First-principles data

At the MEAM (force field) level, monoclinic PdNi3 in C2/m (+1.6% [001] uniaxial strain) shows a strain energy per atom of 1.179 meV per atom and a stress along the uniaxial loading direction (positive for tension) of 1.997 GPa.

According to GFN1-xTB (tight binding), Ga8PAs6Sb in Pmm2 (-2% biaxial strain in the (001) plane) has a strain energy per atom of 5.348 meV per atom and a mean in-plane stress σ∥ (positive = tensile) of -1.802 GPa.

At the PET-OMAD-S (machine-learned potential) level, tetragonal Na4AsBr in I4/mmm (ε_biax = -3% in the (001) plane) shows a strain energy per atom of 7.295 meV per atom and a mean in-plane stress σ∥ (positive = tensile) of -1.460 GPa.

According to LDA, Ca2HgSb in Fm-3m (+1% biaxial strain in the (111) plane) (remark: doubtful) has a strain energy per atom of 1.514 meV per atom.

At the MACE-MPA-0 (machine-learned potential) level, a two-dimensional structure of HfSnS2Se2 (+0.5% uniaxial strain along the shortest lattice vector) shows a strain energy per atom of 0.193 meV per atom and a 2D uniaxial stress σ (positive in tension) of 0.299 N/m.

According to PET-OMat-S (machine-learned potential), orthorhombic Cs4GaVAs4 in I222 (ε_biax = -1.2% in the (010) plane) has a strain energy per atom of 1.083 meV per atom and a mean in-plane stress σ∥ (positive = tensile) of -0.397 GPa.

According to MACE-MPA-0 (machine-learned potential), CuNi4GaSe8 in F-43m (+1.5% biaxial strain in the (110) plane, other dimensions held) has a strain energy per atom of 4.334 meV per atom and a mean in-plane stress σ∥ (positive = tensile) of 2.344 GPa.

At the PET-OMAD-S (machine-learned potential) level, Zr2NbO6 in P-3m1 (+2% biaxial strain in the (0001) plane) shows a strain energy per atom of 6.971 meV per atom and a mean in-plane stress σ∥ (positive = tensile) of 5.260 GPa.

At the SevenNet-0 (machine-learned potential) level, tetragonal K2MgH4 in I4/mmm (+3.6% equibiaxial strain in (001), other strain components zero) shows a strain energy per atom of 8.741 meV per atom and a mean in-plane stress σ∥ (positive = tensile) of 2.146 GPa.

At the PET-OMat-S (machine-learned potential) level, monoclinic HfTiV2O8 in Cm (+2.4% equibiaxial strain in (010), other strain components zero) shows a strain energy per atom of 15.09 meV per atom and a mean in-plane stress σ∥ (positive = tensile) of 7.566 GPa.

At the PBEsol level, monoclinic LaBrCl2 in Pm (-1.5% [100] uniaxial strain) shows a strain energy per atom of 0.656 meV per atom and a stress along the uniaxial loading direction (positive for tension) of -0.517 GPa.

At the SevenNet-l3i5 (machine-learned potential) level, hexagonal In2GaAlO6 in P-6m2 (+0.8% [0001] uniaxial strain) shows a strain energy per atom of 0.454 meV per atom and a stress along the uniaxial loading direction (positive for tension) of 1.574 GPa.

According to PET-MAD-S 1.6 (machine-learned potential), vacancy-ordered double perovskite Cs2TeCl6 in Fm-3m (-2.4% uniaxial strain along [110]) has a strain energy per atom of 1.176 meV per atom and a stress along the uniaxial loading direction (positive for tension) of -0.506 GPa.

According to r²SCAN+D3(BJ), spinel ZnSc2O4 (ε_biax = -2% in the (001) plane) has a strain energy per atom of 7.541 meV per atom and a mean in-plane stress σ∥ (positive = tensile) of -5.224 GPa.

According to SevenNet-0 (machine-learned potential), cubic strontium diiodide (SrI2) in Fm-3m (ε_biax = +3% in the (001) plane) has a strain energy per atom of 10.62 meV per atom and a mean in-plane stress σ∥ (positive = tensile) of 1.228 GPa.

According to PBE, MgBe2P2 in P-3m1 (-2.4% uniaxial strain along [11-20]) has a strain energy per atom of 5.082 meV per atom and a stress along the uniaxial loading direction (positive for tension) of -4.634 GPa.

According to LDA, a two-dimensional structure of HfSnS4 (+3% uniaxial strain along the shortest lattice vector) has a strain energy per atom of 7.446 meV per atom and a 2D uniaxial stress σ (positive in tension) of 2.125 N/m.

At the PBEsol level, rhombohedral InFe3O6 in R3 (ε_biax = +3% in the (0001) plane) (remark: doubtful) shows a strain energy per atom of 18.12 meV per atom.

According to PBEsol, a two-dimensional structure of BiSbI6 (isotropic in-plane strain of -0.8%) has a strain energy per atom of 0.452 meV per atom and a mean in-plane 2D stress (positive = tensile) of -0.130 N/m.

At the MEAM (force field) level, monoclinic CoCu in C2/m (+0.8% [100] uniaxial strain) shows a strain energy per atom of 0.427 meV per atom and a stress along the uniaxial loading direction (positive for tension) of 1.469 GPa.

At the PBEsol level, cubic Nb6BiSb in Pm-3 (ε_biax = -1.5% in the (001) plane) shows a strain energy per atom of 10.07 meV per atom and a mean in-plane stress σ∥ (positive = tensile) of -5.876 GPa.

According to r²SCAN, cubic antiperovskite lithium oxide chloride (+2.25% equibiaxial strain in (111), other strain components zero) has a strain energy per atom of 4.880 meV per atom and a mean in-plane stress σ∥ (positive = tensile) of 2.977 GPa.

According to WC, rhombohedral Ge5SiN8 in R-3m (ε_biax = +3% in the (0001) plane) (remark: doubtful: it includes the strain energy of another functional's geometry) has a strain energy per atom of 29.54 meV per atom.

According to MACE-MPA-0 (machine-learned potential), monoclinic Zr7C3N4 in C2/m (+1.6% equibiaxial strain in (001), other strain components zero) has a strain energy per atom of 12.05 meV per atom and a mean in-plane stress σ∥ (positive = tensile) of 9.177 GPa.